Calculated properties

vysotskite (PdS), (100) face, top layer 2 S, then 3 Pd, from the bulk band edges
functional: r2SCAN
ionization energy: 5.25 eV

ZnBa3ON2(001) surface [P4/mmm, no. 123], top layer BaO, then Ba, from the bulk band edges
functional: HSE06
remark: The ionisation energy lies outside the usual range, so it may be wrong
ionization energy: 2.45 eV